DFT results

PBE gives α-sodium iridate a mean distance from Ir to its 6 nearest neighbours of 2.064 Å.